nickel monotelluride (R3m, No. 160) (at the lattice parameters of PdTe) was studied in GGA-PBEsol, where its average DOS within approximately ±0.2 eV of the Fermi level equals 0.730 states/eV per atom.

AuAg$_{2}$AsSe$_{4}$ (I$\bar{4}$, No. 82) was studied in r²SCAN+D3(BJ), where its average DOS within approximately ±0.2 eV of the Fermi level equals 0.067 states/eV per atom.

Cr$_{2}$SrC$_{2}$ (I4/mmm, No. 139) (under biaxial strain of +1% in the (001) plane) was studied in HSE, where its average DOS within approximately ±0.2 eV of the Fermi level equals 0.236 states/eV per atom, its spin polarization near the Fermi level equals 4.04 %, its maximum site-projected spin moment equals 2.291 Bohr magnetons, its strain energy E$_{s}$ equals 2.663 meV/atom and its average in-plane normal stress (+ tensile, − compressive) equals 2.763 GPa.

NiCoHfSi$_{3}$ (R3m, No. 160) was studied in r²SCAN, where its average DOS within approximately ±0.2 eV of the Fermi level equals 0.314 states/eV per atom.

Within HSE, InV$_{4}$C$_{2}$As (P$\bar{6}$m2, No. 187) is found to have an average DOS within approximately ±0.2 eV of the Fermi level of 0.445 states/eV per atom.

Within r²SCAN+SOC, MoTaN$_{2}$ (Pmm2, No. 25) is found to have an average DOS within approximately ±0.2 eV of the Fermi level of 0.373 states/eV per atom and a ⟨v$_{F}$⟩ of 4.502 10⁵ m/s.

Ga$_{2}$YSi$_{2}$ (C2/m, No. 12) was studied in r²SCAN, where its average DOS within approximately ±0.2 eV of the Fermi level equals 0.404 states/eV per atom, its Drude ħω_p (rms average over x, y and z) equals 6.091 eV and its orientationally averaged ρλ figure of merit equals 11.45 10⁻¹⁶ Ω m².

MnP-type platinum monosilicide (under +6.75% shear between [010] and [100]) was studied in AM05+SOC, where its average DOS within approximately ±0.2 eV of the Fermi level equals 0.262 states/eV per atom.

RuMo$_{5}$ (P4/mmm, No. 123) (at the lattice parameters of Ta$_{5}$Ru) was studied in r²SCAN, where its average DOS within approximately ±0.2 eV of the Fermi level equals 1.056 states/eV per atom, its Drude ħω_p (rms average over x, y and z) equals 4.720 eV, its basal-plane Drude plasma energy ħω_p equals 4.940 eV, its Drude ħω_p (c-axis component) equals 4.245 eV, its orientationally averaged ρλ figure of merit equals 9.099 10⁻¹⁶ Ω m² and its ρλ figure of merit for basal-plane transport equals 8.025 10⁻¹⁶ Ω m².

Pd$_{2}$ZrP$_{2}$ (P$\bar{3}$m1, No. 164) was studied in GGA-PBEsol, where its average DOS within approximately ±0.2 eV of the Fermi level equals 0.626 states/eV per atom, its polycrystalline shear modulus in the Voigt-Reuss-Hill approximation equals 61.34 GPa, its Young's modulus (Voigt–Reuss–Hill average) equals 163.5 GPa, its C$_{11}$ equals 236.4 GPa, its C$_{12}$ equals 114.1 GPa and its C$_{13}$ equals 136.2 GPa.

Cu$_{2}$PdFe (P4mm, No. 99) (+2% strain applied along the [100] axis) was studied in HSE (remark: doubtful: the run may have ended in a false, metastable or unconverged electronic or spin state), where its average DOS within approximately ±0.2 eV of the Fermi level equals 0.344 states/eV per atom and its spin polarization near the Fermi level equals -38.83 %.

Within rSCAN, MoP (P-6m2) (+3% biaxial strain in the (11-20) plane, other dimensions held) is found to have an average DOS within approximately ±0.2 eV of the Fermi level of 0.412 states/eV per atom and a ⟨v$_{F}$⟩ of 5.936 10⁵ m/s.

NbZr (Fd$\bar{3}$m, No. 227) was studied in DFT-LDA, where its average DOS within approximately ±0.2 eV of the Fermi level equals 1.674 states/eV per atom and its ⟨v$_{F}$⟩ equals 4.274 10⁵ m/s.

Ru7Pt (Fmm2) was studied in r²SCAN, where its average DOS within approximately ±0.2 eV of the Fermi level equals 0.842 states/eV per atom.

Within MS-B86bl, Ga$_{2}$In$_{2}$NSb$_{3}$ (P3m1, No. 156) is found to have an average DOS within approximately ±0.2 eV of the Fermi level of 0.272 states/eV per atom.

Within SCAN, Ta3Nb2CN4 (P3m1) is found to have an average DOS within approximately ±0.2 eV of the Fermi level of 0.287 states/eV per atom.